DFT results

crystal & symmetry & case & functional & remark & result \\
\hline
the reaction CH3C(O)2CHC(CH3)O* → acac* + O* on Mo(111) & - & acac: acetylacetonate & optB88-vdW//rev-vdW-DF2 & not checked against measurements & reaction energy (each species adsorbed separately) -0.72 eV \\
4H-SiC & P63mc & Mg on Si's site, on the 2a site with 4 C neighbours at a mean 1.88 Å & DD-RSH-CAM & - & transition level above valence band (+1/0) 0.46 eV; transition level below conduction band (+1/0) 2.88 eV \\